Within PET-OMAD-S (machine-learned potential), ScAgHfS$_4$ (space group #74) (-2% uniaxial strain parallel to [010]) is found to have a cell volume per atom of 21 Å3/atom.